LAK on r²SCAN geometries predicts that an O atom (bonded to 1 In and 2 Ga; 3.37 Å from the defect) at an O vacancy (charge 0; the missing O was bonded to 3 In and 1 Ga; nearest metals In at 1.6 Å, In at 2.2 Å, In at 2.5 Å, Ga at 2.6 Å and Zn at 3.4 Å) in amorphous InGaZnO4 of low density (4.75 g/cm³) (remark: such values missed their lab check; a learned potential made the glass) has a ¹⁷O NMR quadrupolar coupling parameter C_Q of 3.70 MHz.